DFT results

* PtCo3Fe3Mn (Pmm2, No. 25), +0.8% biaxial strain in the (010) plane: DFT-PBEsol net spin moment 1.94 μB/atom
* Cu4Ni3Ru (Cmm2, No. 35): vdW-DF-C09 net spin moment 0.13 μB/atom
* BiCa8PTe4Br2 (C222, No. 21): DFT-HSE06 formation energy -1.68 eV/atom
* In2GaAlO6 (Cm), +1% biaxial strain in the (010) plane: DFT-PBEsol computed E_g (direct) 1.838 eV
* B20 AlPt (P2_13, No. 198), -1.6% uniaxial strain along [001]: DFT-PBEsol density of states within about 0.2 eV of the Fermi energy 0.200 states/eV per atom, elastic strain energy 2.806 meV/atom, uniaxial stress (+ tensile, − compressive) -3.820 GPa
* Cs2CuSnTeSe3 (Cm): DFT-HSE06 formation energy -0.70 eV/atom
* Al4In2N3P3 (Cm, No. 8): DFT-HSE06 computed energy band gap 0.60 eV
* ZrSe2 (R-3m, No. 166): r2SCAN+D3(BJ) calculated density 5.330 g/cm³, nearest-neighbor distance averaged over all atoms 2.690 Å, a 3.787 Å, length of lattice vector c 37.50 Å, Se-site bond length averaged over the 3 nearest neighbours 2.690 Å [measured: ZrSe2 (hexagonal, P-3m1): density = 5.48 g/cm³]
* AgC2N3 (Cmcm, No. 63): TASK electron band mass 0.45 mₑ
* ZrGeSi2O8 (Pm, No. 6): DD-r2SCANH computed E_g (direct) 4.139 eV
* Co10Cu2MoW3 (P4/mmm, No. 123), at 7.5 GPa: DFT-r2SCAN (remark: doubtful: a reported test of magnetic order or of stability may not show what is said of it) largest atomic spin magnetic moment 1.609 μB
* Zn3PbSSe3 (Pmm2, No. 25): DFT-HSE06 electron band mass 0.29 mₑ